DFT-r2SCAN gives an O atom (bonded to 2 In and 2 Zn; 2.65 Å from the defect) at interstitial H (charge +1; as a hydroxyl; nearest metals Ga at 2.4 Å, Zn at 2.5 Å, Zn at 2.7 Å, Zn at 2.8 Å and Ga at 2.9 Å) in amorphous InGaZnO4 (remark: such values missed their lab check; a learned potential made the glass; includes a lasting rearrangement of the glass; the sign means little, as η is near 1) a NQCC C_Q for ¹⁷O of -2.70 MHz and an EFG tensor asymmetry of 0.97.